DFT results

| Compound | Space group | System | Theory | Remark | Result | experiment |
|---|---|---|---|---|---|---|
| HfV2H4 | I41/a | +2% biaxial strain in the (100) plane, other dimensions held | MACE-MPA-0 (machine-learned potential) | - | elastic strain energy 7.852 meV per atom; mean in-plane normal stress in the tension-positive convention 7.328 GPa | - |
| zinc monoxide | F-43m, #216 | - | LDA | - | directionally averaged hole effective mass (harmonic mean) 0.355 mₑ | ZnO (wurtzite, P63mc): hole mass = 0.59 m_e (single value) |
| Hf<sub>3</sub>TiAl<sub>2</sub>C<sub>2</sub> (hafnium titanium aluminum carbide) | P-3m1, #164 | P-3m1 order with 0% unlike pairs | PET-MAD-S 1.6 (machine-learned potential) | - | V/N 15.7 A^3/atom | - |
| B4 Cd1 H16 Mn1 | Cmm2, #35 | - | PET-OMat-S (machine-learned potential) | - | V/N 9.3 A^3/atom | - |
| perovskite potassium zinc trifluoride | Pm-3m, #221 | -2.25% uniaxial strain along [001] | PBE | doubtful | directionally averaged hole effective mass (harmonic mean) 1.133 mₑ | - |
| PdNi3Ge2Si2 | Pm | - | MACE-MPA-0 (machine-learned potential) | - | V/N 13.5 A^3/atom | - |
| Al5 As2 In1 Sb4 | Cm, #8 | - | PBEsol | - | ⟨d⟩ from the Sb site to its 4 NNs 2.680 Å | - |
| body-centered cubic metallic silver | - | - | PBEsol | doubtful | density of states N(E) averaged over approximately E<sub>F</sub> ± 0.2 eV 0.279 states/eV per atom | - |
| Cd<sub>3</sub>ZnSe<sub>4</sub> (cadmium zinc selenide) | P3m1, #156 | - | PBE | - | E<sub>f</sub> -0.62 eV per atom | - |
| ThHf<sub>2</sub>O<sub>6</sub> (thorium hafnium oxide) | P-31m, #162 | - | PBEsol | - | bulk modulus B 173 GPa | - |
| CaPbHf<sub>2</sub>O<sub>6</sub> (calcium lead hafnium oxide) | P4mm, #99 | - | PBE | doubtful: it includes the strain energy of another functional's geometry | E<sub>f</sub> -2.90 eV per atom | - |
| KBiSn<sub>2</sub>O<sub>6</sub> (potassium bismuth tin oxide) | Amm2, #38 | - | PBEsol | - | E<sub>f</sub> -1.63 eV per atom | - |
| B2 PtAl | - | -0.75% biaxial strain in the (001) plane | PBE | - | density of states N(E) averaged over approximately E<sub>F</sub> ± 0.2 eV 0.342 states/eV per atom; elastic strain energy 0.445 meV per atom; mean in-plane normal stress in the tension-positive convention -0.341 GPa | - |
| KYSn<sub>2</sub>O<sub>6</sub> (potassium yttrium tin oxide) | Amm2, #38 | started as Amm2 | SCAN | - | E<sub>f</sub> -2.36 eV per atom | - |
| NaLaGe2O6 | I-42m | on the lattice of NaLaSn2O6 | r²SCAN | - | effective mass of electrons 0.40 mₑ | - |
| A15 vanadium-gallium | - | +2.25% uniaxial strain along [001] | PET-OMat-S (machine-learned potential) | - | V/N 13.7 A^3/atom | - |
| V2MnNi | P4/mmm | - | PBEsol | - | ρ<sub>calc</sub> 7.729 g cm⁻³; mean distance to the closest neighbouring atom 2.458 Å; a-axis length 2.888 Å; unit cell dimension c 5.552 Å; ⟨d⟩ from the Ni site to its 8 NNs 2.492 Å | - |
| Pt<sub>4</sub>CuAl<sub>10</sub> intermetallic | I4/mmm, #139 | - | SevenNet-l3i5 (machine-learned potential) | without LO-TO splitting | highest optical phonon frequency at Γ 257 cm^-1 | - |
| SrPbCl<sub>4</sub> (strontium lead chloride) | P4/nmm, #129 | - | PET-MAD-S 1.6+D3(BJ) (machine-learned potential) | without LO-TO splitting | highest optical phonon frequency at Γ 263 cm^-1 | - |
| C3 Ge2 Pb1 Si4 | R3m, #160 | at 2 GPa | r2SCAN+rVV10 | - | a-axis length 3.141 Å; unit cell dimension c 52.04 Å; ρ<sub>calc</sub> 5.612 g cm⁻³; mean distance to the closest neighbouring atom 2.083 Å; minimum first-shell distance around Pb 2.387 Å; d<sub>max</sub> from Pb to its first coordination shell 2.387 Å | - |
| Zr<sub>10</sub>AlPb<sub>6</sub>Sn intermetallic | P-31m, #162 | - | r²SCAN | - | a-axis length 8.879 Å; unit cell dimension c 5.978 Å; ρ<sub>calc</sub> 9.363 g cm⁻³; mean distance to the closest neighbouring atom 2.926 Å; minimum first-shell distance around Pb 3.027 Å; d<sub>max</sub> from Pb to its first coordination shell 3.753 Å | - |
| WMoO<sub>6</sub> (tungsten molybdenum oxide) | Amm2, #38 | at 6 GPa | PBE | - | V/N 13.9 A^3/atom | - |
| AgCuIn<sub>4</sub> intermetallic | I422, #97 | - | PBE | doubtful: it includes the strain energy of another functional's geometry | E<sub>f</sub> 0.01 eV per atom | - |
| BN | - | sheet | r²SCAN | without LO-TO splitting | highest optical phonon frequency at Γ 1363 cm^-1 | - |
| S1 Se2 Sn3 | Immm, #71 | - | PBEsol | without LO-TO splitting | highest optical phonon frequency at Γ 172 cm^-1 | - |
| rubidium fluoride | Fm-3m, #225 | - | HSE06@PBE | - | calculated E<sub>g</sub> (direct) 8.388 eV | band gap = 10.3 eV (NaCl structure) |
| marcasite-type iron diphosphide | Pnnm, #58 | +4.5% biaxial strain in the (001) plane | PBE | without LO-TO splitting | highest optical phonon frequency at Γ 414 cm^-1 | - |
| Ba1 Co2 Ge2 O8 | P1, #1 | - | r²SCAN | - | magnetic moment per atom 0.61 μB per atom | - |
| Al5P2As3 | I-4m2 | -2% uniaxial strain along [100] | MACE-MPA-0 (machine-learned potential) | - | V/N 22.1 A^3/atom | - |
| LaInS<sub>3</sub> (lanthanum indium sulfide) | P3m1, #156 | - | PBEsol | - | calculated band-gap energy 1.30 eV | - |
| Ba<sub>4</sub>Bi<sub>3</sub> intermetallic | I-43d, #220 | on the lattice of Sr4Bi3 | PBEsol | doubtful: the average over energy may be far from the value at the Fermi level itself, and can even change the other way | density of states N(E) averaged over approximately E<sub>F</sub> ± 0.4 eV 0.561 states/eV per atom | - |
| SnPtS<sub>4</sub> (tin platinum sulfide) | C2/m, #12 | - | PBE+D3(BJ) | - | effective mass of electrons 0.41 mₑ | - |